Computed values

Ba₂Ag₄Zn₃In intermetallic (P-4m2) was studied in r²SCAN, where its permittivity at 633 nm (ε1) equals -13 and its permittivity at 633 nm (ε2) equals 17.
Within r2SCAN+rVV10, PtGeO₄ (C2/m) is found to have a bulk modulus of 88 GPa.